Simulation summary

When Li2AlBS4 (I-4) (wavelength: 1550) is calculated with crystal optics for second-harmonic generation (r²SCAN's bands, shifted to HSE06's gap), the optical birefringence at 1550 nm is 0.037 and the shortest phase-matching SHG output wavelength is 653 nm.